Al2Ga2N2PAs (Amm2), 1 + 1 superlattice | PBEsol+D3 | density of electronic states g(E) within roughly 0.4 eV on either side of the Fermi level: 0.097 states/eV per atom
monoclinic TiHfTe$_3$ (P2$_1$/m) | r²SCAN (remark: doubtful: it includes the strain energy of another functional's geometry) | ΔH$_f$: -0.8 eV per atom
monoclinic CuPdTe$_2$Se$_2$ (P2), superlattice with 4/4 periodicity | HSE | ΔH$_f$: -0.2 eV per atom
orthorhombic Al$_4$Co$_6$NiFe (Pmmm), superlattice with 1/1 periodicity | PET-OMat-S (machine-learned potential) | bulk modulus B$_0$: 177 GPa
monoclinic CoMnW$_4$Ti$_2$ (P2$_1$/m), superlattice with 2/2 periodicity | r²SCAN (remark: doubtful: it includes the strain energy of another functional's geometry) | ΔH$_f$: 0.0 eV per atom
orthorhombic Sn$_2$MgCaO$_6$ (Amm2), superlattice with 1/1 periodicity | HSE | direction-averaged hole mass m$_h$ (harmonic mean): 2.261 m₀
tetragonal CuIr$_2$Co$_2$Fe$_3$ (P4mm), superlattice with 1/1 periodicity | DFT-LDA | total magnetic moment per atom: 1.5 μB per atom
orthorhombic Cr$_2$WReTa$_4$ (Pmm2) | r²SCAN | ρ: 15.92 g/cm3 | average nearest-neighbor distance ⟨d$_{NN}$⟩: 2.679 Å | lattice parameter a: 3.151 Å | cell parameter along the b axis: 4.480 Å | unit cell dimension c: 8.850 Å | mean separation ⟨d⟩ between chromium and its 8 closest neighbors: 2.703 Å